Calculated properties

Formula	Space group	System	Method	Remark	Result
BaAu5	P6/mmm	+4.5% uniaxial strain along [1-100], other dimensions held	DFT (r2SCAN)	-	ΔE vs. the undeformed cell 10.67 meV per atom; tension-positive uniaxial stress 3.454 GPa
hexagonal titanium molybdenum nitride TiMoN2	No. 187	under uniaxial strain of -1.2% in the [1-100] direction	PET-OMat-S (machine-learned potential)	-	ΔE vs. the undeformed cell 1.925 meV per atom; tension-positive uniaxial stress -5.243 GPa
orthorhombic Fe2CoPt3Ni2 intermetallic	No. 25	+1% (001) biaxial strain	MACE-MPA-0 (machine-learned potential)	-	ΔE vs. the undeformed cell 2.331 meV per atom; mean biaxial stress (tension positive) 2.784 GPa
monoclinic ordered Zr0.5Ti0.5GeSi	No. 3	+0.5% (001) biaxial strain	MACE-MPA-0 (machine-learned potential)	-	ΔE vs. the undeformed cell 0.593 meV per atom; mean biaxial stress (tension positive) 1.159 GPa
rhombohedral ordered Sc0.6In0.4N	No. 166	under biaxial strain of +1.6% in the (0001) plane, other dimensions fixed	CHGNet 0.3.0 (machine-learned potential)	-	ΔE vs. the undeformed cell 6.219 meV per atom; mean biaxial stress (tension positive) 5.031 GPa
ZrSnS4	-	sheet, +1% uniaxial strain in its plane, at right angles to a shortest lattice vector	DFT (LDA)	-	ΔE vs. the undeformed cell 0.558 meV per atom; in-plane uniaxial stress (+ tensile, − compressive) 0.561 N/m
monoclinic ordered Sn0.25Ge0.125Si0.625	No. 6	+3% (100) biaxial strain	GFN1-xTB (tight binding)	-	ΔE vs. the undeformed cell 18.31 meV per atom; mean biaxial stress (tension positive) 3.761 GPa
trigonal HfSiC2	No. 156	-1.5% (0001) biaxial strain	DFT-PBE	doubtful	ΔE vs. the undeformed cell 6.566 meV per atom
SnGe	Cm	-0.5% biaxial strain in the (001) plane	GFN1-xTB (tight binding)	-	ΔE vs. the undeformed cell 0.756 meV per atom; mean biaxial stress (tension positive) -1.176 GPa
monoclinic ordered In0.5Ga1.5O3	No. 8	under uniaxial strain of +1.6% in the [001] direction	PET-OMat-S (machine-learned potential)	-	ΔE vs. the undeformed cell 1.954 meV per atom; tension-positive uniaxial stress 3.163 GPa
monoclinic PtCu3 intermetallic	No. 12	under +2.25% shear between [100] and [010]	PET-MAD-S 1.6 (machine-learned potential)	-	ΔE vs. the undeformed cell 1.105 meV per atom; τ 1.321 GPa
rhombohedral lead hafnate (PbHfO3)	No. 160	-1% (0001) biaxial strain	DFT-PBE	-	ΔE vs. the undeformed cell 2.716 meV per atom; mean biaxial stress (tension positive) -2.800 GPa
orthorhombic tin silicide SnSi11	No. 21	under biaxial strain of +1.6% in the (001) plane, other dimensions fixed	DFT (r2SCAN)	doubtful	ΔE vs. the undeformed cell 6.306 meV per atom
monoclinic ordered Na0.5Li0.5IrO2	No. 10	-1.2% (010) biaxial strain	SevenNet-0 (machine-learned potential)	-	ΔE vs. the undeformed cell 1.169 meV per atom; mean biaxial stress (tension positive) -1.338 GPa
trigonal SnSi2CGe2	No. 156	+2% (0001) biaxial strain	DFT (LDA)	-	ΔE vs. the undeformed cell 10.40 meV per atom; mean biaxial stress (tension positive) 4.290 GPa
monoclinic beryllium cadmium zinc telluride BeCd4Zn3Te8	No. 6	-1% (100) biaxial strain	PET-MAD-S 1.6 (machine-learned potential)	-	ΔE vs. the undeformed cell 1.398 meV per atom; mean biaxial stress (tension positive) -0.736 GPa
K2NaGaP2	Ibam	-3% uniaxial strain along [010]	DFT-PBE	-	ΔE vs. the undeformed cell 2.489 meV per atom; tension-positive uniaxial stress -0.984 GPa
monoclinic ordered Sc0.5In0.5N	No. 12	-1% (001) biaxial strain	PET-MAD-S 1.6 (machine-learned potential)	-	ΔE vs. the undeformed cell 2.907 meV per atom; mean biaxial stress (tension positive) -3.960 GPa
cubic cobalt nickel silicide CoNi3Si8	No. 221	+1.6% (110) biaxial strain	GFN1-xTB (tight binding)	-	ΔE vs. the undeformed cell 2.883 meV per atom; mean biaxial stress (tension positive) 1.885 GPa
monoclinic ordered MgIn0.5Al1.5O4	No. 8	under biaxial strain of -2.4% in the (100) plane, other dimensions fixed	PET-OMAD-S+D3(BJ) (machine-learned potential)	-	ΔE vs. the undeformed cell 17.20 meV per atom; mean biaxial stress (tension positive) -11.84 GPa
cubic KLaTiNbO6	No. 216	+1.6% axial strain along [111] at fixed cross-section	PET-MAD-S 1.6 (machine-learned potential)	-	ΔE vs. the undeformed cell 1.947 meV per atom; tension-positive uniaxial stress 3.308 GPa
trigonal Hg3Zn3S5Se	No. 156	+1% (0001) biaxial strain	Stillinger-Weber (force field)	-	ΔE vs. the undeformed cell 1.706 meV per atom; mean biaxial stress (tension positive) 1.198 GPa
C54 titanium disilicide	-	under uniaxial strain of +1.2% in the [100] direction	PET-OMAD-S (machine-learned potential)	-	ΔE vs. the undeformed cell 1.752 meV per atom; tension-positive uniaxial stress 3.352 GPa
cubic bismuth oxide (Bi2O3)	No. 227	-0.5% (111) biaxial strain	r2SCAN+D3(BJ)	-	ΔE vs. the undeformed cell 0.377 meV per atom; mean biaxial stress (tension positive) -0.428 GPa
HfTi3NbN5	R3m	+1% biaxial strain in the (0001) plane	SevenNet-0 (machine-learned potential)	-	ΔE vs. the undeformed cell 1.726 meV per atom; mean biaxial stress (tension positive) 2.719 GPa
hexagonal Hf2N2S	No. 194	under biaxial strain of -4.5% in the (0001) plane, other dimensions fixed	PET-OMat-S (machine-learned potential)	-	ΔE vs. the undeformed cell 93.65 meV per atom; mean biaxial stress (tension positive) -25.77 GPa
rhombohedral Ni4AgCuSn2 intermetallic	No. 166	-1.5% (10-10) biaxial strain	MACE-MPA-0 (machine-learned potential)	-	ΔE vs. the undeformed cell 2.314 meV per atom; mean biaxial stress (tension positive) -1.642 GPa
hexagonal yttrium orthoaluminate	No. 194	under biaxial strain of +4.5% in the (11-20) plane, other dimensions fixed	vdW-DF-C09	-	ΔE vs. the undeformed cell 55.40 meV per atom; mean biaxial stress (tension positive) 15.16 GPa
SiGe	P63mc	-1.5% biaxial strain in the (0001) plane	PET-OMat-S (machine-learned potential)	-	ΔE vs. the undeformed cell 5.592 meV per atom; mean biaxial stress (tension positive) -2.781 GPa
Sn3GeTe3Se	R3m	-1% biaxial strain in the (0001) plane	DFT-PBEsol	-	ΔE vs. the undeformed cell 1.174 meV per atom; mean biaxial stress (tension positive) -0.613 GPa
HfZrO4	P-4m2	+2% uniaxial strain along [001]	PET-OMAD-S (machine-learned potential)	-	ΔE vs. the undeformed cell 3.712 meV per atom; tension-positive uniaxial stress 5.198 GPa
rhombohedral antimony trisulfide (Sb2S3)	No. 166	-1.2% (0001) biaxial strain	PET-OMat-S+D3(BJ) (machine-learned potential)	-	ΔE vs. the undeformed cell 1.902 meV per atom; mean biaxial stress (tension positive) -1.054 GPa